- In2AlSb2As(11-20) surface (P3m1), 4.4 Å film: r2SCAN+rVV10 IP 5.24 eV
- YLuCl6, S on the Cl site in a sheet, 1 in 24: HSE03 IP 8.13 eV